Simulation summary

Compound  System  Method  Remark  Reactive adsorption energy E_ads vs. gas-phase adsorbate (more negative = stronger binding) [eV]
HexSH adsorbed on bare W(110)  coverage 0.88 per nm², reacted: split into C6H13S (on W) and H (on W), 1 S-H bond opened  rev-vdW-DF2  the same calculation in r2SCAN+rVV10 missed its lab check; other products may be lower  -3.62
H2S on clean Ge(111)-(2×2) with adatoms and rest atoms  coverage 0.60 per nm², reacted: split into SH (on Ge) and H (on Ge), 1 S-H bond opened  r²SCAN+rVV10  this method missed its lab check; other products may be lower  -1.80
SiH(NMe2)3 adsorbed on bare amorphous InGaZnO4  coverage 0.86 per nm², reacted: split into SiC6H18N3 (on O and Zn) and H (on Ga), 1 Si-H bond opened  HSE06-D3//r²SCAN+rVV10  not checked against measurements; one small patch, and a learned potential made the glass; other products may be lower  -3.14
Ga2Cl6 on the hydroxylated (0001) face of alpha-phase Al2O3 bearing 15.3 bridging OH nm⁻²  coverage 0.73 per nm², reacted: split into 2 × GaCl3 (on O), 2 Ga-Cl bonds opened  HSE06-D3//r²SCAN+rVV10  not checked against measurements; other products may be lower  -3.05
acetic acid adsorbed on Si(111), with one H on each top Si atom  coverage 0.87 per nm², reacted: C2H5O2 (with H from the surface, on Si)  rev-vdW-DF2//r²SCAN+rVV10  not checked against measurements; other products may be lower  -0.91
In(NMe2)3 adsorbed on hydroxylated wurtzite ZnO(10-10), with 3.0 terminal OH, 3.0 bridging OH and 3.0 H2O per nm²  coverage 0.75 per nm², reacted: InC6H20N3O (with H2O from the surface, on O and Zn)  RPBE-D3//r²SCAN+rVV10  not checked against measurements; counts from the monomer, though the vapour can be largely dimers; other products may be lower  -2.21
BCl2/α-cristobalite SiO2(101), single-silanol density 4.9 nm⁻²  coverage 0.61 per nm², reacted: split into BOHCl (with OH from the surface, unbound) and Cl (on Si), 1 B-Cl bond opened  HSE06-D3//r²SCAN+rVV10  the same calculation in r2SCAN+rVV10 missed its lab check; other products may be lower  -0.97
MeSO3H adsorbed on bare Ru(0001)  coverage 0.99 per nm², reacted: split into CH3SO2 (on Ru) and OH (on Ru), 1 S-O bond opened  vdW-DF2  the same calculation in r2SCAN+rVV10 missed its lab check; other products may be lower  -2.46
B2H6 adsorbed on fluorinated monoclinic HfO2(001), with 7.6 bridging F per nm²  coverage 0.95 per nm², reacted: 1 of its B on 1 O, 1 of its B on 1 Hf, 1 of its H on 1 Hf, rearranged, and in the adsorbate 1 B-H bond opened  HSE06-D3//r²SCAN+rVV10  not checked against measurements; one of several forms of this termination; the surface is metastable, as it has a lower form; other products may be lower  -0.93
GaCl3/β-Ga2O3(010) (clean surface)  coverage 0.73 per nm², reacted: split into GaCl2 (on Ga and O) and Cl (on Ga), 1 Ga-Cl bond opened  HSE06-D3//r²SCAN+rVV10  not checked against measurements; counts from the monomer, though the vapour can be largely dimers; the surface is metastable, as it has a lower form; other products may be lower  -4.00
AlMe3 adsorbed on hydroxylated anatase TiO2(001), with 4.7 terminal OH per nm²  coverage 0.78 per nm², reacted: split into AlCH3 (on O) and C2H6 (unbound), 2 Al-C bonds opened and 1 C-C bond formed  HSE06-D3//r²SCAN+rVV10  not checked against measurements; electrons probably enter the slab's conduction band, so it's sensitive to the cell and method; the real surface's reconstruction is left out; counts from the monomer, though the vapour can be largely dimers; other products may be lower  -2.04
MeOH adsorbed on bare β-Si3N4(0001)  coverage 0.67 per nm², reacted: split into CH3O (on Si) and H (on N), 1 O-H bond opened  RPBE-D3//r²SCAN+rVV10  not checked against measurements; the surface is metastable, as it has a lower form  -3.47
Cl2 on hydroxylated h-La2O3(0001) (10.0 OH/nm²)  coverage 0.83 per nm², reacted: split into 2 × Cl (on La), 1 Cl-Cl bond opened  RPBE-D3//r²SCAN+rVV10  not checked against measurements; one of several forms of this termination; the surface is metastable, as it has a lower form; other products may be lower  -1.58
MoO2Cl2 on C-type (bixbyite) Y2O3(111) after fluorination to 3.1 bridging F per square nanometre  coverage 0.52 per nm², reacted: split into MoO2Cl (on O and Y) and Cl (on Y), 1 Mo-Cl bond opened  r²SCAN+rVV10  not checked against measurements; other products may be lower  -2.94
HCl adsorbed on bare GaP(110)  coverage 0.80 per nm², reacted: split into Cl (on Ga) and H (on P), 1 Cl-H bond opened  r²SCAN+rVV10  this method missed its lab check; other products may be lower  -1.40
CF2 adsorbed on a bare AlN(10-10) slab  coverage 1.08 per nm², reacted: split into CF (on Al and N) and F (on Al), 1 C-F bond opened  RPBE-D3//r²SCAN+rVV10  not checked against measurements; other products may be lower  -4.73